Simulation summary

We ran r2SCAN on TiN in No. 225 (under [110] uniaxial tensile stress) (remark: past the first instability in r2SCAN) and found that its transverse strain (perpendicular to the load and to [001], at 15% tensile strain) is -3.2 %, its transverse strain (perpendicular to the load and to [001], at 17.5% tensile strain) is -3.5 %, its transverse strain (perpendicular to the load and to [001], at 20% tensile strain) is -3.8 %, its transverse strain (perpendicular to the load and to [001], at 22.5% tensile strain) is -4.2 %, its transverse strain (perpendicular to the load and to [001], at 25% tensile strain) is -4.5 % and its transverse strain (perpendicular to the load and to [001], at 27.5% tensile strain) is -4.6 %.
We ran r2SCAN ΔSCF on r2SCAN+rVV10 geometries on a Si atom (in F2Si; bonded to 2 F, and to O and Si of the surface) of reacted SiF2 (turned into F2HOSi (with OH from the slab, on Si)) on α-cristobalite SiO2 (101) with silanol number α_OH = 4.9 nm⁻² (single silanols) (surface coverage 0.61 nm⁻²) (remark: not checked against measurements; other products may be lower) and found that its core-level Si 2p3/2 binding-energy shift (relative to Si bonded to 2 F in gaseous SiF2) is -1.61 eV, its initial-state part of the Si 2p3/2 shift (relative to Si bonded to 2 F in gaseous SiF2) is 0.09 eV and its final-state (screening) part of the Si 2p3/2 shift (relative to Si bonded to 2 F in gaseous SiF2) is -1.70 eV.
We ran r2SCAN on an O atom (bonded to 4 In; 2.97 Å from the defect) at an O vacancy (charge 0; the missing O was bonded to 1 In and 2 Ga; nearest metals Ga at 2.0 Å, In at 2.0 Å, Ga at 2.7 Å, Ga at 3.2 Å and In at 3.5 Å) in amorphous indium-gallium oxide (3:1 In:Ga) (remark: not checked against measurements; a learned potential made the glass; with the core hole its sign may differ) and found that its initial-state O 1s binding-energy shift (relative to its element's mean in the defect-free film) is 0.04 eV and its initial-state O 1s binding-energy shift (relative to the same atom without the defect) is 0.13 eV.
When fluorine incorporated in place of oxygen in the amorphous InGaZnO4 network (at an O site originally bonded to Ga at 1.88 Å, Zn at 2.06 Å, Ga at 2.15 Å, In at 2.18 Å, Fermi level at the conduction band minimum, against ½F2 and ½O2) is calculated with r2SCAN (remark: a learned potential made the glass; not checked against measurements; one site in one model; may include the glass's own relaxation; in a larger cell the conduction band may take its electrons), the formation energy (charge -1) is 0.79 eV.
When C_S in 1T-HfS2 (Δμ_i = 0 for all elements, relative to the elemental phases) is calculated with rev-vdW-DF2 with HSE06 band edges (remark: not checked against measurements), the formation energy with Fermi level in mid gap is 4.67 eV and the most stable charge with Fermi level in mid gap is -2 e.
When the gas-phase reaction SiH3(NHMe) → SiH2 + MeNH2 is calculated with ωB97M-V//PBE0-D3(BJ) (remark: not checked against measurements), the activation enthalpy at 298 K (one step) is 288.1 kJ/mol, the Gibbs energy of activation at 298 K and 1 bar (one step) is 290 kJ/mol, the Gibbs energy of activation at 500 K and 1 bar (one step) is 291 kJ/mol and the Gibbs energy of activation at 700 K and 1 bar (one step) is 292 kJ/mol.
We ran r2SCAN on a Ga atom (bonded to 4 O; 2.61 Å from the defect) at an O vacancy (charge 0; the missing O was bonded to 2 In and 1 Ga; nearest metals In at 1.8 Å, In at 2.3 Å, Ga at 2.6 Å, Ga at 3.0 Å and Ga at 3.3 Å) in amorphous In-Ga-Zn oxide (In:Ga:Zn = 3:2:1) (remark: not checked against measurements; a learned potential made the glass; it may ionize in a larger cell; with the core hole its sign may differ) and found that its initial-state Ga 1s binding-energy shift (relative to its element's mean in the defect-free film) is 0.28 eV and its initial-state Ga 1s binding-energy shift (relative to the same atom without the defect) is 0.38 eV.
We ran ωB97M-V/C-PCM//B3LYP-D4 on the wet-etch step in which aqueous OH⁻ breaks the Zr-O bond of the ZrO2 cluster model Zr(OH)2F-OZr(OH)3 (with 3 extra water molecules treated explicitly, 1 mol L⁻¹ etchant, via hydrolysis) (remark: this method missed its lab check; the metal has fewer neighbors than in many solids, so may react far more easily than its film; the metal may hold too few waters; ωB97M-V's barriers on metals are below measured ones; forms with a further bridge, which can be much lower, were left out) and found that its Gibbs energy barrier at 25 °C (largest rise from the reactants or any minimum reached first) is 63.0 kJ/mol and its log10 of the Eyring rate per bond in s⁻¹ (25 °C, 1 mol/L of etchant) is 1.8.
When CoH(PF3)(ads) → CoH(ads) + PF3(ads) on mixed-terminated (Co/Si) CoSi(100) is calculated with rev-vdW-DF2 (remark: this method missed its lab check; no saddle, as the path falls straight to the products; the top lies below the separated reactants or products), the energy of the proposed path's top above the adsorbed reactant is 0.03 eV.
When Ti_Zr in monoclinic ZrO2 in No. 14 (charge -2, spin 1, about C1 symmetry, nucleus: Zr with 7 O at 1.98 to 2.32 Å, 3.93 Å from the atom with the most spin) is calculated with r2SCAN on HSE06 geometries (remark: hardly checked against measurements for such a metal; the isotropic part lacks core polarization; in a test radical the isotropic part was over 25% off the all-electron value), the axial ⁹¹Zr hyperfine coupling b (A∥ = a + 2b) is 0.46 MHz.
We ran LAK on r2SCAN geometries on an In atom (neighbours O at 2.13, 2.19, 2.20 and 2.37 Å; nearest metal Ga at 3.13 Å; 2.01 Å from the defect) with the most spin in its sphere at an O vacancy (charge +1; the missing O was bonded to 2 In and 1 Ga; nearest metals In at 2.0 Å, Ga at 3.1 Å, In at 3.1 Å, Ga at 3.2 Å and Ga at 3.2 Å) in amorphous indium-gallium oxide (1:1 In:Ga) (remark: not checked against measurements; a learned potential made the glass; the isotropic part lacks core polarization; this form is never the stable one in HSE06) and found that its isotropic ¹¹⁵In hyperfine coupling is 7858 MHz, its principal ¹¹⁵In hyperfine value (smallest in size) is 7754 MHz, its principal ¹¹⁵In hyperfine value (middle in size) is 7765 MHz and its principal ¹¹⁵In hyperfine value (largest in size) is 8055 MHz.
We ran PBE0-D3(BJ)//ωB97X-D3(BJ) on the gas-phase protolysis Al(C2H5)3 + N2H4 → Al(NH2NH)(C2H5)2 + C2H6 (remark: the same calculation in ωB97M-V missed its lab check on activation energies) and found that its activation enthalpy at 298 K (from separated reactants, singlet path) is -1.5 kJ/mol.
We ran HSE06 band edges on the r2SCAN+rVV10 line-up on a wurtzite Al0.67Sc0.33N(0001) film sandwiched between two Pt(111) electrodes under short-circuit boundary conditions (10-cation-layer monodomain film, zigzag-chain ordering of the minority cation, abrupt interfaces, face-centered cubic platinum strained to match) (remark: this method missed its lab check) and found that its electron barrier (interface that the polarization points away from) is 2.22 eV, its electron barrier (interface that the polarization points toward) is 2.54 eV, its hole barrier (interface that the polarization points away from) is 2.02 eV and its hole barrier (interface that the polarization points toward) is 1.70 eV.
We ran HSE06 on r2SCAN geometries on an In atom (bonded to 6 O at 2.08 to 2.35 Å) (the lower in coupling of 2 such) in amorphous indium-gallium oxide (2:1 In:Ga) (undefected host, quenched structure no. 2) (remark: such values missed their lab check, which had only other elements; a learned potential made the glass) and found that its quadrupole coupling C_Q of ¹¹⁵In is 207 MHz.
When the gas-phase reaction AuCl → Au + Cl is calculated with a collision-limit estimate on PBE0-D3(BJ) (remark: not checked against measurements), the log10 of an upper bound on the high-pressure rate constant in s⁻¹ (200 °C) is -16.8, the log10 of an upper bound on the high-pressure rate constant in s⁻¹ (300 °C) is -11.3 and the log10 of an upper bound on the high-pressure rate constant in s⁻¹ (400 °C) is -7.4.
When the reaction P-O + HF → P-F + H-O of one molecule with one P-O bond in borophosphosilicate glass with a 3:2:14 molar ratio of boron to phosphorus to silicon (model composition Si28B6P4O75) (one typical scissile bond of 1.57 Å, first coordination shell of the attacked P: 4 O, of the leaving O: 1 P and 1 Si subtending 134°) is calculated with rev-vdW-DF2 on r2SCAN+rVV10 geometries (remark: not checked against measurements; the glass is a bond-switching model), the energy of the molecule beside the bond before it reacts (relative to the free gas and the empty glass) is -0.53 eV.